Computed values

| crystal | space group | case | functional | remark | result |
|---|---|---|---|---|---|
| vanadium oxide VO2 | Fm-3m | - | PBEsol | - | elastic stiffness coefficient c12 127.0 GPa; elastic stiffness coefficient c44 67.38 GPa; largest on-site spin moment 1.111 Bohr magnetons; VRH Poisson's ratio 0.322; longitudinal sound velocity v_l (polycrystalline) 9.075 km/s; polycrystalline transverse sound velocity 4.646 km/s |
| stannite Cu2ZnSnS4 | - | ε_[110] = +0.75%, uniaxial | HSE06 | - | strain averaged over the two transverse directions -0.203 % |
| Pb2CdZnSe4 | Pm | - | HSE06 | - | length of lattice vector a 6.630 angstrom; b-axis length 4.216 angstrom; c 9.194 angstrom; crystallographic density D_x 5.869 g/cm^3; average distance from each atom to its closest neighbor 2.613 angstrom; lattice angle β of the conventional cell 90.56 deg |
| La2CoRu2Ni intermetallic | C2/m | - | optPBE-vdW | - | total magnetic moment per atom 0.19 Bohr magnetons per atom |
| Pt3AgCu2Al2 intermetallic | Pmmm | - | AM05 | doubtful: it includes the strain energy of another functional's geometry | E_f -0.55 eV/atom |
| In3Al4P4As3 | R3m | under 1.5 GPa pressure | HSE06 | - | dilatation ΔV/V -1.921 % |
| AlMo5 | Cmmm | +1.5% biaxial strain in the (010) plane | HSE06 | - | N(E) within ~0.2 eV of E_F 0.667 states/eV per atom; strain energy per atom 8.473 meV/atom; direction-averaged in-plane stress σ_ip (positive for tension) 5.653 GPa |
| PbGe2Si5 | Pmm2 | ε_[001] = +2.4%, uniaxial | LDA | - | calculated energy gap 0.00 eV |
| Sr3MgFe2O9 | P-3m1 | -3% biaxial strain in the (0001) plane | PBEsol | - | hole conductivity effective mass (directional harmonic mean) 1.172 m_0; largest on-site spin moment 2.199 Bohr magnetons; strain energy per atom 21.77 meV/atom; direction-averaged in-plane stress σ_ip (positive for tension) -10.53 GPa |
| monoclinic benzene (C6H6) | P2_1/c | under biaxial strain of +3% in the (001) plane, other dimensions fixed | r2SCAN+D3(BJ) | doubtful | hole conductivity effective mass (directional harmonic mean) 2.777 m_0 |
| Pd8Mn intermetallic | I4/mmm | collinear AFM, moments changing sign from one (101) plane to the next | r²SCAN | - | total magnetic moment per atom 0.00 Bohr magnetons per atom |
| FeCo3Pd intermetallic | P-1 | P-1 site ordering, fraction of unlike pairs = 62% | PBEsol | - | volume 11.5 Å^3/atom |
| LiTaTe2 | P63/mmc | - | GW (G0W0 from PBE) | - | calculated energy gap 0.82 eV |
| beryllium mercury sulfide BeHg3S4 | P-43m | - | HISS | - | calculated energy gap 1.84 eV |
| molybdenum niobium nitride Mo4NbN4 | I4/m | - | MACE-MPA-0 (machine-learned potential) | - | E_f -0.36 eV/atom |
| PdAuAl2 intermetallic | P-3m1 | in the unit cell of PdAuIn2 | LAK | doubtful: this method may have relaxed the cell to another structure than the given one | N(E) within ~0.2 eV of E_F 0.295 states/eV per atom; ⟨v_F⟩ 9.187 10⁵ m/s |